First-principles data

| Compound | Space group | System | Theory | Remark | Result |
|---|---|---|---|---|---|
| MoWNi4Si6 | Pm | - | PET-OMat-S (machine-learned potential) | - | cell volume per atom 13.0 A^3/atom |
| Mg3PtPd2Ga3 | P-62m | (10-10) surface, 6.0 Å film | GGA-PBEsol | - | surface energy 1.29 J m⁻² |
| HfZrSbAs | P6₃mc | neutral Sb-site vacancy (V_Sb), supercell of 32 atoms | optB86b-vdW | - | density of states within about 0.4 eV of the Fermi energy 0.416 states/eV per atom |
| monoclinic Ba₂BiTaO₆ | - | Ge replacing Ta (Ge_Ta), substituted fraction x = 1/4 | GGA-PBEsol | doubtful: the moment doesn't fit the electron count, so bands are partly filled on this k-mesh | total magnetic moment per cell 0.624 μ_B; largest atomic spin magnetic moment 0.032 μ_B |
| Y₂Ni₂Sn(100) surface | P4/mbm | 7.3 Å thick | GGA-PBEsol | - | density of states within about 0.2 eV of the Fermi energy 0.743 states/eV per atom |
| AuInSb(112̄0) surface | P3m1 | 8.1 Å thick | HSEsol | - | density of states within about 0.2 eV of the Fermi energy 0.420 states/eV per atom |
| V2TiMoO8 | Cmm2 | (100) surface, 9.7 Å film | HSE | doubtful | EA 6.27 eV |
| Sc3Cu | Pnma | Ni substituting for Cu, 1 in 8 | SevenNet-l3i5 (machine-learned potential) | - | substitution energy -0.64 eV |
| Pb₂HfRuO₆ | I4/m | neutral Pb-site vacancy (V_Pb), supercell of 30 atoms | GGA-PBEsol | - | density of states within about 0.4 eV of the Fermi energy 0.301 states/eV per atom; DOS spin polarization near EF -3.97 %; total magnetic moment per cell 7.762 μ_B; largest atomic spin magnetic moment 1.425 μ_B |
| ordered InSe₀.₅S₀.₅(110) surface | Pmn2₁ | 7.6 Å thick | r²SCAN | - | valence band maximum below the vacuum level 5.80 eV |
| A15 Mo3Sn | Pm-3n | As substituting for Sn, 12.5% As | r²SCAN | - | lattice parameter a 5.075 Å; mean dopant–neighbour distance over the 12 closest atoms 2.782 Å; relative change in volume per atom -1.079 % |
| InGa₂Al₃Sb₆ | Cm | neutral antisite In on the Ga sublattice (In_Ga) (site 2 of 2), supercell size: 36 atoms, reference: pure elements | r²SCAN | - | ΔEf 0.06 eV |
| W₄MoS₇Se₃ | Cm | - | r²SCAN+rVV10 | - | calculated largest energy gap near the Fermi level 1.140 eV; calculated energy gap between occupied and unoccupied states 1.140 eV |
| BiSbOS2 | P4/nmm | P substituting for S (1-fold site), 12.5% P | HSE06+D3(BJ) | - | calculated energy gap between occupied and unoccupied states 0.000 eV |
| TiNb₃C₃ | R3m | - | rev-vdW-DF2 | doubtful: it includes the strain energy of another functional's geometry | formation energy -0.64 eV/atom |
| WAl12 | Im-3 | Rh substituting for W, 1 in 4 | MS0 | doubtful: it includes the strain energy of another functional's geometry | substitution energy -1.91 eV |
| LaO2 | Amm2 | (010) surface, 3.7 Å film | TM | doubtful: it includes the strain energy of another functional's geometry | surface energy 0.93 J m⁻² |
| Ti₅Zn₂Al | I4/mmm | vanadium replacing Ti (next to 4 Al and 8 Ti), substituted fraction x = 1/20 | MACE-MPA-0 (machine-learned potential) | - | substitution energy 0.46 eV |
| Cu4SnSiS6 | Cm | - | optB86b-vdW | doubtful: it includes the strain energy of another functional's geometry | enthalpy of mixing ΔH_mix from the Imm2 end members Cu₂SiS₃ and Cu₂SnS₃ 3.961 meV atom⁻¹ |
| ScNi₂Zn(110) surface | P4/mmm | 6.6 Å thick | r²SCAN | - | calculated band-gap energy 0.00 eV |
| YScSe₂O₆F₂ | Pm | - | r²SCAN | doubtful | mh* (harmonic average over directions) 2.007 m_e |
| CoNi4 | I4/m | (001) surface, 5.2 Å film | r²SCAN | - | surface energy 2.54 J m⁻² |
| MoRuAl | I4mm | Zn substituting for Al, 1 in 9 | r²SCAN | - | lattice parameter a 2.958 Å; unit cell dimension c 9.725 Å; mean dopant–neighbour distance over the 14 closest atoms 2.826 Å; relative change in volume per atom 0.065 % |
| CoAsO₄(110) surface | Imma | 8.0 Å thick | r²SCAN | - | calculated band-gap energy 1.54 eV |
| In₄GaP₂As₃ | C2 | - | HSE | - | calculated largest energy gap near the Fermi level 0.910 eV; calculated energy gap between occupied and unoccupied states 0.910 eV |
| ordered In₀.₂Ga₀.₈As(100) surface | I4̄m2 | 6.1 Å thick | r²SCAN | - | EA 4.70 eV |
| La₂ZnSi | P2₁/m | - | vdW-DF3-opt1 | doubtful: it includes the strain energy of another functional's geometry | formation energy -0.52 eV/atom |
| TiSn3S8 | P3m1 | As substituting for S (site 6 of 8), 1 in 24 | optB86b-vdW | doubtful: the moment doesn't fit the electron count, so bands are partly filled on this k-mesh | total magnetic moment per cell 0.709 μ_B; largest atomic spin magnetic moment 0.137 μ_B |
| Sb₄Te₃ | R3̄m | Mn replacing Sb (Mn_Sb) (6-fold site), substituted fraction x = 1/28 | TM | doubtful: the moment doesn't fit the electron count, so bands are partly filled on this k-mesh | total magnetic moment per cell 4.495 μ_B; largest atomic spin magnetic moment 4.211 μ_B |
| SnGe2SiO8 | P2/m | - | r²SCAN | - | electron effective mass m* 0.29 m_e |
| SnSSe | C2/c | - | HSE06+D3 | - | calculated Eg^dir 1.984 eV |
| Mn2Cr3AlSe8 | R-3m | neutral Mn vacancy, 28-atom cell | PBEsol+U | - | total magnetic moment per cell 31 μ_B; largest atomic spin magnetic moment 4.434 μ_B |